Simulation summary

DFT (PBEsol) predicts that rhombohedral Ru$_{2}$Fe$_{8}$TiSi$_{9}$ (No. 166) has a volume of 10.8 Å³ per atom. hybrid DFT (HSE06) gives Mg4P6ON12 (I-43m) a computed least direct gap of 5.58 eV.